Calculated properties

Compound  Space group  Method  Depth of a free layer's highest filled level below the vacuum's [eV]  Step in the vacuum level across a free layer [eV]  Computed excess of a free layer's band gap over the crystal's [eV]  Net moment of a free layer [μB per nm²]  Exfoliation energy [meV/Å²]
monoclinic V4CoNi3Te8  Pm  r2SCAN+rVV10  4.55  0.02  0.00  6.5  23.2